First-principles data

We ran PBEsol+DMFT on HfNbSe₄ [P-3m1] and found that its maximum dynamically screened moment of a d shell in the paramagnetic state is 0.244 μ_B, its largest instantaneous d-shell magnetic moment is 1.717 μ_B and its m*/m_band is 1.178.
We ran DFT (r2SCAN) on RuSc₄ [I4/m] (constrained to the Sc₄Co lattice) and found that its mean NN distance is 2.732 Å and its average of the 8 shortest interatomic distances from the Ru site is 2.732 Å.
When Bi₂O₆Te [Aea2] (+1.5% biaxial strain parallel to (001)) is calculated with DFT (r2SCAN), the calculated direct band gap is 1.895 eV.
We ran DFT (r2SCAN) on BeHg₂SSe₂ [P3m1] (remark: doubtful) and found that its formation energy is -0.10 eV per atom.
We ran DFT-PBEsol on CCoLa₂Pt [P4/mmm] (constrained to the La₂CoAuC lattice) and found that its magnetic moment per atom is 0.00 μB per atom.
When AgCo₂Cu₄Ti [Pmm2] is calculated with DFT-PBEsol, the formation energy is 0.05 eV per atom.
When Co₂IrNi₂ [P4/n] is calculated with DFT (r2SCAN), the lattice constant a is 5.633 Å, the unit-cell parameter c is 7.283 Å, the crystallographic density Dx is 12.29 g/cm³ and the mean NN distance is 2.474 Å.
When CdPtAu6 [I4/mmm] is calculated with MACE-MPA-0 (machine-learned potential), the formation energy is -0.08 eV per atom.
When CdIr₇ [Fm-3m] is calculated with GFN1-xTB (tight binding), the mean atomic volume is 15.5 Å³/atom.
When C₄Cr₄NW [R-3m] is calculated with TM, the density of states N(E) averaged over approximately EF ± 0.2 eV is 0.666 states/eV per atom, the spin polarization P close to the Fermi level is 50.00 % and the maximum local spin moment is 2.261 μ_B.
When Cs₂O₃W [P-62c] is calculated with DFT-PBEsol, the static k value is 7.1.
We ran PET-OMAD-S (machine-learned potential) on Cu₃Ta [Fm-3m] (remark: without LO-TO splitting) and found that its ω_max(Γ) is 219 cm⁻¹.
We ran rev-vdW-DF2 on tungsten tetrabromide oxide (WOBr₄) [I4] (-2.25% biaxial strain parallel to (001)) and found that its mean atomic volume is 25.2 Å³/atom.
We ran DFT (r2SCAN) on lead manganese tungstate (Pb₂MnWO₆) [P2₁/c] (remark: not the ground state) and found that its effective mass of electrons is 0.80 m_0.
When Mg2Sc2O5 [P63/mmc] (-4.5% uniaxial strain along [1-100], other dimensions held) is calculated with rigid-ion Morse (force field), the energy relative to the unstrained structure is 21.12 meV per atom and the longitudinal stress in uniaxial tension (+) or compression (−) is -12.38 GPa.
We ran DFT (r2SCAN) on Ag₂CuIn₄ [C2/m] and found that its density of states N(E) averaged over approximately EF ± 0.2 eV is 0.361 states/eV per atom.